Computed values

Calculations on Ti₆O₇ (space group #12) with DFT-r2SCAN yield a magnetic moment of 0.0 μ_B/atom.

With DFT-r2SCAN, we obtain for AlW₅ (space group #65) a magnetic moment of 0.0 μ_B/atom.

With r²SCAN+rVV10, we obtain for Sc4TeS2 (space group Cmcm) a magnetic moment of 0.0 μ_B/atom.

With r²SCAN+rVV10, we obtain for Ag₈Cd₄Ge₃IrTe₁₂Se₄ (space group #8) a magnetic moment of 0.0 μ_B/atom.

Calculations on Na6Sr18InRu5O36 (space group P-3) with DFT-r2SCAN (remark: the magnetic order is undecided) yield a magnetic moment of 0.2 μ_B/atom.

With r²SCAN+U, we obtain for AlFeNa₂Si₄O₁₂ (space group #5) a magnetic moment of 0.0 μ_B/atom.

With DFT-r2SCAN, we obtain for antiperovskite TlTi₃C a magnetic moment of 0.0 μ_B/atom.

With r²SCAN+rVV10, we obtain for C4N5S3 (space group P21/c) a magnetic moment of 0.0 μ_B/atom.

Calculations on V₄MgO₁₀ (space group #2) with r²SCAN+U (remark: the magnetic order is undecided) yield a magnetic moment of 0.1 μ_B/atom.

Calculations on GaAg₂Sr (space group #62) with DFT-r2SCAN yield a magnetic moment of 0.0 μ_B/atom.

With r²SCAN+rVV10, we obtain for Zr2GeSiTe2 (space group P-4m2) a magnetic moment of 0.0 μ_B/atom.

Calculations on BiSc₂Te (space group #166) with DFT-r2SCAN yield a magnetic moment of 0.0 μ_B/atom.

Calculations on CdSnO3 (space group Pnma) with DFT-r2SCAN yield a magnetic moment of 0.0 μ_B/atom.

Calculations on Ce2Ru3Ir3B4 (space group P2/m) with DFT-r2SCAN (remark: the magnetic order is undecided) yield a magnetic moment of 0.1 μ_B/atom.

Calculations on RuS (space group #216) with DFT-r2SCAN yield a magnetic moment of 0.0 μ_B/atom.

Calculations on NaTbSi2O6 (space group P-1) with DFT-HSE06 (remark: 4f moments left out) yield a magnetic moment of 0.0 μ_B/atom.

With r²SCAN+rVV10, we obtain for Bi₂Na₅Rb (space group #156) a magnetic moment of 0.0 μ_B/atom.

With r²SCAN+rVV10, we obtain for Hg₂Ba₃O (space group #63) a magnetic moment of 0.0 μ_B/atom.

Calculations on Zn₄Cd₁₂TeSe₁₅ (space group #160) with r²SCAN+rVV10 yield a magnetic moment of 0.0 μ_B/atom.

Calculations on RhNdCl (space group #166) with rev-vdW-DF2 (remark: 4f moments left out) yield a magnetic moment of 0.0 μ_B/atom.

Calculations on VGa₂₆N₂₇ (space group #225) with r²SCANh (remark: the magnetic order is undecided) yield a magnetic moment of 0.0 μ_B/atom.

Calculations on La2CuSi3 (space group Fmmm) with DFT-r2SCAN yield a magnetic moment of 0.0 μ_B/atom.

Calculations on CaSrN (space group #160) with DFT-r2SCAN yield a magnetic moment of 0.0 μ_B/atom.

Calculations on TaCu₂TlS₄ (space group #40) with DFT-r2SCAN yield a magnetic moment of 0.0 μ_B/atom.

Calculations on ZrGd₃O (space group #221) with DFT-r2SCAN yield a magnetic moment of 0.0 μ_B/atom.

Calculations on β-Ag₂Te with DFT-r2SCAN yield a magnetic moment of 0.0 μ_B/atom.

With DFT-r2SCAN, we obtain for Pt7MoN16 (space group R-3) a magnetic moment of 0.1 μ_B/atom.

Calculations on BaIrO3 (space group C2/c) with DFT-r2SCAN yield a magnetic moment of 0.2 μ_B/atom. In experiments on BaIrO3 (9R, C2/m), the saturation moment per atom is 0.006 μB (single crystal, weak ferromagnetism, approximate, below Tc).

With HSE06+D3, we obtain for AuN₅O₁₄ (space group #14) a magnetic moment of 0.0 μ_B/atom.

With DFT-r2SCAN, we obtain for Sn₁₆Cu₄₇Li (space group #8) a magnetic moment of 0.0 μ_B/atom.

With r²SCAN+rVV10, we obtain for CoPSe (space group #61) a magnetic moment of 0.0 μ_B/atom.

With DFT-HSE06, we obtain for Mo₄Sr₅Ba₇N₁₆ (space group #4) a magnetic moment of 0.0 μ_B/atom.